Simulation summary

DFT-PBEsol run on LaInGaSn (space group Pmmm) finished: mean atomic volume = 24.6 Å3/atom
DFT-r2SCAN run on Pd8NbTi3 (space group No. 12) (remark: doubtful: this method may have relaxed the cell to another structure than the given one) finished: mean atomic volume = 15.4 Å3/atom
DFT-HSE06 run on GaHg2AuTe4 (space group No. 121) finished: mean atomic volume = 32.5 Å3/atom
DFT-r2SCAN run on AlNaAsH (space group No. 186), ε_[11-20] = +2%, uniaxial finished: mean atomic volume = 18.8 Å3/atom
DFT-r2SCAN run on ordered AlP0.5As0.5 (space group No. 166), biaxially strained by +0.8% in the (0001) plane finished: mean atomic volume = 17.3 Å3/atom
DFT (LDA) run on ordered Si0.5Ge0.125Sn0.375 (space group No. 25) finished: mean atomic volume = 25.0 Å3/atom
DFT-HSE06 run on LiAgNaSb (space group No. 186), biaxially strained by +1% in the (0001) plane finished: mean atomic volume = 22.5 Å3/atom
OFR2 run on Ta2CoRu5 (space group I4/mmm), at 1.5 GPa finished: mean atomic volume = 13.9 Å3/atom